Simulation summary

At the r2SCAN+rVV10 with HSE06 band edges level, antisite magnesium on the zinc sublattice in Zn2CdMgTe4 [I-42m, No. 121] (Δμ at the growth limit of lowest defect ΔHf) shows a formation energy with Fermi level at valence band top (charge 0) of -0.02 eV. According to r2SCAN, B-niobium pentoxide(0 0 1) [C2/c, No. 15] (terminated by O over O, from the bulk band edges) has an electron affinity of 5.09 eV. When Nb2O5 (phase not stated) is measured, the electron affinity is 4.33 eV. According to r2SCAN with HSE06 band edges, interstitial Cu in delafossite YCuO2 [R-3m] (in the growth that favours it most) has a formation energy with Fermi level in mid gap of 1.96 eV. At the r2SCAN+rVV10 with HSE06 band edges level, antimony-site oxygen in Au3K3Sb2 [R-3m, No. 166] (Δμ at the growth limit of lowest defect ΔHf) shows a formation energy with Fermi level in mid gap of 2.17 eV.